Simulation summary

When Mn4Ca5O10 (C2) is calculated with r2SCAN+U (remark: the magnetic order is undecided), the net spin moment is 0.95 μB/atom.